At the DFT-PBEsol level, AlGaNP (010) (#8) (thickness t = 3.5 Å) shows an average nearest-neighbor distance of 1.933 angstrom, a film thickness (nucleus to nucleus) of 3.436 angstrom and a minimum distance between any two atoms of 1.795 angstrom.
At the DFT-r2SCAN level, a neutral vacant Ca site (6-fold site) in Ca3BN3 (#123) (28-atom host supercell) shows a largest local magnetic moment (spin contribution) of 0.354 μ_B.
At the DFT (LDA) level, AcH2 (111) (#225) (thickness t = 16.9 Å) (remark: doubtful: it includes the strain energy of another functional's geometry) shows a surface formation energy of 0.73 J m⁻².
According to MACE-MPA-0 (machine-learned potential), Nb-site Ti in ordered Ta0.6Nb0.4C (#166) (1 out of 8) has a substitutional energy of -0.98 eV.
At the SevenNet-0 (machine-learned potential) level, Fe-site Ag in CsCl-type FeTi (1 out of 16) shows a substitutional energy of 1.50 eV.
According to PET-OMat-S (machine-learned potential), the (100) surface of Ga5As2Sb3 (Imm2) (8.4 Å film) has a surface formation energy of 0.45 J m⁻².
According to r2SCAN+rVV10, ScGe2SbS5 (#156) has a m_h* (harmonic average over directions) of 1.212 mₑ.
According to DFT-PBEsol, ordered In0.8Al0.2N (#12) has a m_h* (harmonic average over directions) of 0.501 mₑ, an arithmetic mean of the Voigt and Reuss shear moduli of 113.9 GPa, a Hill-averaged Young's modulus of 285.3 GPa, a ν_H of 0.252 and a longitudinal wave velocity of the polycrystalline aggregate of 6.600 km s⁻¹.